With MACE-MPA-0+D3(BJ) (machine-learned potential), we obtain for triclinic Cd2Hg4Se5S in No. 1 a volume of 28.8 Å³ per atom.